{"formula": "cubic aluminum", "sg": "Fm-3m, #225", "case": "Co randomly substituted for Al, 2.9 for every 100 sites of the host lattice, starting from ferromagnetic order", "xc": "DFT-PBEsol", "shortest Co–Co distance [Å]": 3.06, "smallest separation between any cobalt atom and its nearest aluminum neighbour [Å]": 2.57, "shortest Al–Al distance [Å]": 2.59}